Computed values

formula  symmetry  functional  remark  result
ZnHgSnGeP4  I-4, #82  DFT (PBEsol)  -  hole mass (harmonic mean over directions) 0.114 m_e; shear modulus (Hill average) 40.02 GPa; Young's modulus (Hill average) 101.8 GPa; elastic constant C11 110.1 GPa; elastic constant C12 56.62 GPa; elastic constant C13 56.82 GPa
TiPb2O6  P-31m  DFT (PBEsol)  -  hole mass (harmonic mean over directions) 0.657 m_e; shear modulus (Hill average) 76.88 GPa; Young's modulus (Hill average) 200.2 GPa; elastic constant C11 286.0 GPa; elastic constant C12 149.2 GPa
Na2PdClBr3  Amm2, #38  DFT (PBEsol)  doubtful  hole mass (harmonic mean over directions) 1.962 m_e
CsK3S2  P-4m2, #115  DFT-LDA  -  hole mass (harmonic mean over directions) 2.106 m_e
Ag2CdSnSSe3  Cm, #8  HSE06 hybrid DFT  -  hole mass (harmonic mean over directions) 0.269 m_e
K4NaAg3O4  I-42m  r2SCAN meta-GGA  doubtful  hole mass (harmonic mean over directions) 2.063 m_e
MgHg3SeTe3  R3m, #160  r2SCAN meta-GGA  -  hole mass (harmonic mean over directions) 0.117 m_e
CaHfGeO5  C2/c, #15  AM05  doubtful  hole mass (harmonic mean over directions) 0.892 m_e